DFT results

H-adsorbed Si(100) (θ = 5.1 H/nm², clean starting surface: p(2×2), buckled dimers), removal of one surface atom as SiH(g), periodic surface cell, 1.18 nm² in area / HSE06//r2SCAN+rVV10 (remark: not checked against measurements; an upper bound) / removal energy (at the easiest site found, with any ligands taken from the surface) 6.71 eV